{"formula": "pristine Cu(111)", "case": "reaction Ru(tmm)(CO)3 → Ru(tmm)(CO)2* + CO* (Ru(tmm)(CO)3 = tricarbonyl(trimethylenemethane)ruthenium) at a full inhibitor layer of methanesulfonic acid (bound by MeSO3H → CH3SO3* + ½ H2; 5.4 per nm²), 1.48 nm² cell, gas at 10 Pa", "xc": "transition-state theory on optB88-vdW//r²SCAN+rVV10", "remark": "not checked against measurements; a higher saddle may lie on the way; a surface atom is drawn up, over an unknown barrier; an unconfirmed saddle; the inhibitors move aside, over an unknown barrier; the reference layer relaxed to a lower form; with estimated vibrations", "common logarithm of the forward reaction rate coefficient (per second, from the adsorbed state) at 250 °C": -2.5}